First-principles data

Au diffusion within the Σ5 symmetric tilt grain boundary with (210) boundary plane and [001] tilt axis in fcc Rh by PBEsol (remark: the same calculation in r2SCAN missed its lab check) => migration energy of the Au–vacancy pair on Rh sites along [001] 1.64 eV, migration energy of the Au–vacancy pair on Rh sites along [1-20] 1.82 eV, migration energy of the Au interstitial or interstitialcy along [001] 1.57 eV, migration energy of the Au interstitial or interstitialcy along [1-20] 2.17 eV